Simulation summary

rSCAN gives SnTiZr2S8 (space group P2/m) (remark: doubtful: it includes the strain energy of another functional's geometry) an E_form of -1.37 eV atom⁻¹.
PET-OMat-S (machine-learned potential) gives L12 Ni3Ge an average volume per atom of 11.4 Å³/atom.
PET-OMat-S (machine-learned potential) gives Ni6FeMn (space group P4/mmm) (-2.25% isotropic strain within the (110) plane) an energy relative to the unstrained structure of 13.09 meV per atom and a direction-averaged in-plane stress σip (positive for tension) of -8.543 GPa.
PBEsol predicts that CsPbI3 (space group Amm2) has a calculated VBM–CBM gap of 1.33 eV.